* amorphous InGaZnO4 of low density (5.24 g/cm³), Ga atom (with a share of the trapped electrons; neighbours O at 1.85, 1.96 and 2.06 Å; nearest metal Zn at 2.41 Å; 1.71 Å from the defect) at an O vacancy (charge 0; the missing O was bonded to 2 Ga and 1 Zn; nearest metals Ga at 1.7 Å, Ga at 1.8 Å, Zn at 1.9 Å, Zn at 2.9 Å and Zn at 3.6 Å): HSE06 ΔSCF on r2SCAN geometries (remark: not checked against measurements; a learned potential made the glass) ΔBE(Ga 2p) relative to the Ga mean in the defect-free film -0.53 eV